Hf₄N₂AsTe in P6̄m2 was studied in HSE06, where its formation energy per atom equals -1.20 eV per atom.
Y₄AgZn in P4/mmm was studied in MACE-MPA-0 (machine-learned potential), where its formation energy per atom equals -0.21 eV per atom.
Within HSE06, ZrTiN₂ in P3̄m1 is found to have a formation energy per atom of -1.70 eV per atom.
Within r2SCAN+SOC, RhSbSe in P2₁3 is found to have a formation energy per atom of -0.63 eV per atom.
Within r2SCAN, Ca₄TiSiO₈ in Cmmm is found to have a formation energy per atom of -3.32 eV per atom.
Ti₃MoWAl in I4/mmm was studied in optB88-vdW (remark: doubtful: it includes the strain energy of another functional's geometry), where its formation energy per atom equals -0.20 eV per atom.
LaCuAs in P6₃/mmc was studied in r2SCAN, where its formation energy per atom equals -1.07 eV per atom.
Within HSE06, CaNi₂Si in R3̄m (remark: doubtful: it includes the strain energy of another functional's geometry) is found to have a formation energy per atom of -0.53 eV per atom.
Sr₆SSe₃Te₂ in C2/m was studied in r2SCAN, where its formation energy per atom equals -2.25 eV per atom.
Within HSE06, W₃Cr₅ in P4/mmm is found to have a formation energy per atom of 0.67 eV per atom.
ZrHfAg in P4/nmm was studied in PET-OMAD-S (machine-learned potential), where its formation energy per atom equals -0.04 eV per atom.
YGaO₃ in R3̄c was studied in MS0, where its formation energy per atom equals -2.87 eV per atom.
Nb6Cd3Ag in Amm2 was studied in PET-MAD-S 1.6 (machine-learned potential), where its formation energy per atom equals 0.10 eV per atom.
KIBr₂ in R3̄m was studied in PBEsol, where its formation energy per atom equals -1.09 eV per atom.
Within MACE-MPA-0+D3(BJ) (machine-learned potential), Cs2NaIrCl6 in Fm-3m is found to have a formation energy per atom of -1.60 eV per atom.
Cs₂NaIrF₆ in Fm3̄m was studied in WC (remark: doubtful: it includes the strain energy of another functional's geometry), where its formation energy per atom equals -2.31 eV per atom.
W₂SnSe₅Te in Cm was studied in LDA (remark: doubtful: it includes the strain energy of another functional's geometry), where its formation energy per atom equals -0.26 eV per atom.
KMg2Cd2As3 in R-3m was studied in PBEsol, where its formation energy per atom equals -0.44 eV per atom.
LaNiZn₄ in P6̄m2 was studied in HSE06 (remark: doubtful: it includes the strain energy of another functional's geometry), where its formation energy per atom equals -0.34 eV per atom.
Within r2SCAN, BaNbNO2 in P4mm is found to have a formation energy per atom of -2.52 eV per atom.
Within HSE06, CsYSSe in R3m is found to have a formation energy per atom of -1.98 eV per atom.
YScNb₂O₈ in P2 was studied in SevenNet-l3i5+D3(BJ) (machine-learned potential), where its formation energy per atom equals -3.06 eV per atom.
Within r2SCAN, SnGe2Si5 in I-42m is found to have a formation energy per atom of 0.06 eV per atom.
NbNi₂Mg in P4/mmm was studied in vdW-DF-cx, where its formation energy per atom equals -0.13 eV per atom.
As measured, CuO (C2/c) has a formation enthalpy of -37 kcal/mol (298 K). Within HSE06, CuO in P4₂/mmc (remark: doubtful: it includes the strain energy of another functional's geometry) is found to have a formation energy per atom of -0.39 eV per atom.
TiCuZnAl in Pmmm was studied in r2SCAN, where its formation energy per atom equals -0.27 eV per atom.
Within PBEsol, NbV₂In₃ in C2/m is found to have a formation energy per atom of 0.17 eV per atom.
VTa₂ in I4/mmm was studied in HSE06, where its formation energy per atom equals 0.01 eV per atom.
Within HSE06, CaVO₃ in R3̄c (remark: doubtful: it includes the strain energy of another functional's geometry) is found to have a formation energy per atom of -2.76 eV per atom.
Zr3AgAl3Si2 in P-62m was studied in r2SCAN, where its formation energy per atom equals -0.55 eV per atom.
CaMgSi₂Al in I4̄m2 was studied in MACE-MPA-0 (machine-learned potential), where its formation energy per atom equals -0.27 eV per atom.
Within GAM, Sr4SbAs in Cmcm is found to have a formation energy per atom of -0.48 eV per atom.